Calculated properties

Formula & Symmetry & Theory & Result \\
\hline
LaYAgAl & F-43m & r2SCAN & ΔHf -0.33 eV per atom \\
Co2CrS4 & Imma & r2SCAN & mean local plus induced spin moment per Cr atom 2.91 Bohr magnetons \\
Ca2SnSe3 & Immm & r2SCAN+rVV10 shifted to the HSE06 gap & refractive index n along [100] at λ = 589 nm 3.00; refractive index n along [010] at λ = 589 nm 3.58; n (E ∥ c, λ = 589 nm) 3.02 \\
Hf2MnNi9 & P4/mmm & r2SCAN & bulk resistivity times mean free path along the axis where the product is largest 37.0 ×10⁻¹⁶ Ω m²; transport spin polarization 25 % \\
Mg8NiPt2 & Immm & r2SCAN & ε2^inter(0.5 eV) 96; ε2^inter(0.75 eV) 58; ε2^inter(1 eV) 41; ε2^inter(1.25 eV) 24; ε2^inter(1.5 eV) 18; ε2^inter(2 eV) 14 \\
LaPd2Ge2 & I4/mmm & r2SCAN & ε2^inter(3 eV) 7.9; ε2^inter(5 eV) 9.2 \\
Ca2Au4Zn3Al & P-4m2 & r2SCAN & D(EF) 0.43 per eV per atom \\
Bi2SbTe3 & P-3m1 & r2SCAN+rVV10 & D(EF) 0.019 per eV per atom \\
Nb3MoS6 & P6322 & HSE06 & theoretical Eg 0.10 eV \\
Y5Si3H & P6_3/mcm & r2SCAN & mean interband ε″ (800–2500 nm) 20 \\
ScAu4 & I4/m & r2SCAN & nearest-neighbour spacing d(Au–Au) 2.88 Å; minimum scandium–gold bond distance d_min 2.90 Å \\
TaV2Fe3 & P4/mmm & r2SCAN & Bader volume averaged over Ta sites 15.1 Å3; Bader volume averaged over V sites 10.6 Å3; Bader volume averaged over Fe sites 14.3 Å3 \\
La2Ni2Sb & P4/mbm & r2SCAN & D(EF) 0.73 per eV per atom \\
Ba5Hf4S13 & I4/mmm & r2SCAN+rVV10 & energy separation between the two highest valence bands 0.00 eV \\
BeIBr & Ima2 & r2SCAN+rVV10 & me* 0.78 mₑ \\
Ca2Ir3PdSn4 & P-4m2 & r2SCAN & size of the Pd NMR quadrupolar coupling CQ 103 MHz; frequency of the uppermost Pd NQR line 31.0 MHz \\